DFT (r2SCAN) predicts that LuMnAsSe (space group Pmmn) has a formation energy of -1.26 eV per atom.
DFT-PBEsol gives triclinic La₄I₉Br₃ (space group P1) a density of 5.57 g/cm³.
a fit to the RPA's screening (on r2SCAN's bands) gives tetragonal Tl₂HgGeS₄ (space group I-42m) an inverse range of the screening of 1.23 Å⁻¹.
hybrid DFT (HSE06) predicts that triclinic Zr₈Mo₄O₁₅(O₂)(PO₄)₈ (space group P1) has a calculated least direct gap of 4.72 eV and a density of 3.15 g/cm³.
hybrid DFT (HSE06) gives hexagonal thulium oxide (remark: 4f levels left out) a calculated band gap of 6.08 eV. Experimentally, Tm2O3 (Ia-3) has a band gap of 5.4 eV.
the learned potential PET-MAD, at its own relaxed structure and not DFT's predicts that tetragonal TiSnO₃ has a volume in a learned potential, at its own relaxed structure of 13.42 Å³ per atom, a formation energy in a learned potential, at its own relaxed structures of -2.476 eV per atom and an energy above rivals in a learned potential, at its own relaxed structures of 86 meV per atom.
DFT (r2SCAN) gives MgZr2H6 (space group R-3m) a density of 4.36 g/cm³, an energy above competing phases of -17 meV/atom, a cohesive energy of 3.54 eV/atom and a states at Fermi level of 0.12 per eV per atom.
DFT (r2SCAN) gives orthorhombic sodium lanthanum germanide (NaLaGe) (space group Pnma) a magnetic moment of 0.00 μB per atom.
DFT (r2SCAN) gives tetragonal Sc₄IrB₂As (space group I4/mcm) a density of 6.16 g/cm³, a cohesive energy of 5.73 eV/atom and a states at Fermi level of 0.486 per eV per atom.
DFT (r2SCAN) predicts that tetragonal intermetallic Mn₃RhPt₄ (space group I4/mmm) (remark: the magnetic order is undecided) has a magnetic moment of 0.46 μB per atom.
hybrid DFT (HSE06) predicts that orthorhombic cesium hafnium oxide (Cs₂HfO₃) (space group Cmcm) has a magnetic moment of 0.00 μB per atom.
the RPA on formation and cohesion (on PBEsol's orbitals) predicts that YVB4 (space group Pbam) has a formation energy by the RPA of -0.76 eV per atom and a cohesive energy by the RPA of 5.93 eV per atom.
DFT (r2SCAN) gives monoclinic MnAs₂O₇ (space group C2) a formation energy of -1.43 eV per atom.
r2SCAN+D4 predicts that tetragonal germanium arsenide (space group I4mm) has a formation energy of 0.07 eV per atom.
DFT (r2SCAN) predicts that K2SrTa2O7 (space group I4/mmm) has a magnetic moment of 0.00 μB per atom.
DFT (r2SCAN) gives orthorhombic magnesium beryllium selenide (MgBe₂Se₃) (space group Cmc2₁) a calculated band gap of 4.01 eV.
r2SCAN+rVV10 predicts that monoclinic Ag₂FeSiS₄ (space group Pc) has a largest atomic moment of 3.24 μB, a magnetisation of 0.00 T and a lead of parallel spins over the best other order of -6 meV per magnetic atom.
r2SCAN+U gives CuCrO(AsO4) (space group C2/c) a magnetic moment of 0.25 μB per atom.
DFT-PBE predicts that wurtzite-derived zinc silicon nitride has a density of 4.78 g/cm³, an energy above competing phases of -137 meV/atom and a cohesive energy of 4.81 eV/atom.
PBEsol against the same structure gives Cs2PdI2Br4 (space group I4/mmm) (compare: structure) an energy in PBEsol above the lower structure in its try's report of 15 meV per atom.
DFT (r2SCAN) predicts that MnV2N3 (space group P-62m) has a bulk modulus of 265 GPa.
DFT (r2SCAN) gives Ba2CoO4 (space group C2/m) a formation energy of -2.26 eV per atom.
DFT (r2SCAN) predicts that Sr2CaF6 (space group Immm) has a volume of 15.2 Å³ per atom.
DFT (r2SCAN) gives hexagonal scandium magnesium germanide (ScMgGe) (space group P-62m) a shear modulus of 54 GPa and a Young's modulus of 131 GPa.